First-principles data

Formula & Case & Method & Remark & Result \\
\hline
monoclinic ZrO$_{2}$ (space group P21/c) in which lanthanum substitutes for 6.25% of the cations, filling one by one consecutive cation layers normal to b of the polar phase, and 1.56% of the oxygen sites are left empty to compensate & fully relaxed Zr$_{30}$La$_{2}$O$_{63}$ supercell & r²SCAN+rVV10 & - & mean Bader charge of La 2.14 e; mean Bader charge of Zr 2.68 e; mean Bader charge of O -1.34 e \\
tetragonal P42/nmc HfO$_{2}$ with La substituting 6.25% of the cation sites and charge-compensating vacancies on 1.56% of the O sites & coherent with the (111) plane of the polar phase at +2% biaxial strain, in its own most stable orientation, one SQS supercell (Hf$_{30}$La$_{2}$O$_{63}$) & r²SCAN+rVV10 & the tetragonal cell is distorted, and is tetragonal only on average & mean Bader charge of La 2.16 e; mean Bader charge of Hf 2.73 e; mean Bader charge of O -1.37 e \\
Pca2₁ Hf$_{0.5}$Zr$_{0.5}$O$_{2}$ with 6.25% La on cation sites, compensated by vacancies on 1.56% of O sites & coherent with the (001) plane of the polar phase at -2% biaxial strain, in its own most stable orientation, one SQS supercell (Hf$_{15}$Zr$_{15}$La$_{2}$O$_{63}$) & r²SCAN+rVV10 & - & mean Bader charge of La 2.14 e; mean Bader charge of Hf 2.73 e; mean Bader charge of Zr 2.68 e; mean Bader charge of O -1.35 e \\